r2SCAN on HSE06 geometries run on wurtzite aluminium nitride (No. 186), vacancy–Zr defect pair (Va_N–Zr_Al), charge +1, spin 1/2, about Cs symmetry, nucleus: Al with 4 N at 1.88 to 1.96 Å, 4.75 Å from the atom with the most spin finished: quadrupole coupling eQVzz/h of ²⁷Al = 6.30 MHz, net spin on the atom (in its Voronoi cell) = 0.006 electrons
r2SCAN on HSE06 geometries run on α-aluminum(III) oxide, Ag in an interstitial position, charge +2, spin 1/2, about Ci symmetry, nucleus: Al with 6 O at 1.80 to 2.10 Å, 2.87 Å from the atom with the most spin, mean of 2 alike finished: quadrupole coupling eQVzz/h of ²⁷Al = -2.50 MHz, net spin on the atom (in its Voronoi cell) = -0.003 electrons